crystal & symmetry & functional & remark & E_f [eV/atom] \\
\hline
BaLaTe2 & R-3m & rMS-RPBEl & doubtful: it includes the strain energy of another functional's geometry & -1.72 \\
CsCaMnCl6 & C2 & r2SCAN meta-GGA & - & -2.03 \\